r²SCAN+rVV10 with HSE06 band edges run on R-3m RbLaS2(10-14) on F-43m TiNiSn(110) finished: valence offset (film less substrate) = -2.13 eV, conduction offset (film less substrate) = 0.700 eV
r²SCAN+rVV10 with HSE06 band edges run on rhombohedral Bi₂Te₃(0001)/tetragonal MgF₂(100) finished: valence offset (film less substrate) = 6.17 eV, conduction offset (film less substrate) = -3.20 eV
r²SCAN+rVV10 with HSE06 band edges run on tetragonal TeO₂(110)/anti-Ruddlesden-Popper Ca₄P₂O(101) finished: valence offset (film less substrate) = -1.94 eV, conduction offset (film less substrate) = 0.145 eV
r²SCAN+rVV10 with HSE06 band edges run on monoclinic Y₂SiO₅(101̄)/tetragonal SnO₂(110) finished: valence offset (film less substrate) = 0.208 eV, conduction offset (film less substrate) = 3.92 eV
r²SCAN+rVV10 with HSE06 band edges run on cubic GaP(110)/trigonal BaMg₂P₂(0001) finished: valence offset (film less substrate) = 0.335 eV, conduction offset (film less substrate) = 0.791 eV
r²SCAN+rVV10 with HSE06 band edges run on hexagonal SrAs(101̄0)/tetragonal CuGaS₂(103) finished: valence offset (film less substrate) = 0.263 eV, conduction offset (film less substrate) = -1.35 eV
r²SCAN+rVV10 with HSE06 band edges run on cubic ScF₃(110)/cubic BaSnO₃(110), coincidence cell 2 finished: valence offset (film less substrate) = -3.17 eV, conduction offset (film less substrate) = 3.04 eV
r²SCAN+rVV10 with HSE06 band edges run on Fm-3m MgS(100) on Fd-3m MgSc2S4(100), fit 2 finished: valence offset (film less substrate) = 0.724 eV, conduction offset (film less substrate) = 1.95 eV
r²SCAN+rVV10 with HSE06 band edges run on SiC(100) [F4̄3m]/cubic Si(100), coincidence cell 2 finished: valence offset (film less substrate) = -1.13 eV, conduction offset (film less substrate) = -0.0231 eV [observed: the interface of Si with SiC: valence band offset 1.75 eV (Si's edge is the higher, not a direct junction; aligned via common SiO2 conduction band edge; (100)Si; same for all SiC polytypes and faces, internal photoemission)]
r²SCAN+rVV10 with HSE06 band edges run on Cmcm YBO3(100) on I-42d CuAlS2(110) finished: valence offset (film less substrate) = -3.13 eV, conduction offset (film less substrate) = 0.855 eV
r²SCAN+rVV10 with HSE06 band edges run on cubic CdSe(110)/tetragonal Ba₂ZrO₄(110), coincidence cell 3 finished: valence offset (film less substrate) = 1.48 eV, conduction offset (film less substrate) = -1.74 eV
r²SCAN+rVV10 with HSE06 band edges run on orthorhombic InS(010)/cubic CdTe(110) finished: valence offset (film less substrate) = -0.374 eV, conduction offset (film less substrate) = 0.223 eV
r²SCAN+rVV10 with HSE06 band edges run on tetragonal InGaP₂(001) [zincblende (100)]/cubic MnSe(100) finished: valence offset (film less substrate) = 0.194 eV, conduction offset (film less substrate) = -0.223 eV
r²SCAN+rVV10 with HSE06 band edges run on cubic KCl(110)/cuprite Cu₂O(110) finished: valence offset (film less substrate) = -3.78 eV, conduction offset (film less substrate) = 0.865 eV
r²SCAN+rVV10 with HSE06 band edges run on orthorhombic GeS(100)/tetragonal GeO₂(100) finished: valence offset (film less substrate) = 3.70 eV, conduction offset (film less substrate) = 1.63 eV
r²SCAN+rVV10 with HSE06 band edges run on P-3m1 La2O2S(01-11) on Fd-3m Ge(100), fit 2 finished: valence offset (film less substrate) = -3.03 eV, conduction offset (film less substrate) = 0.377 eV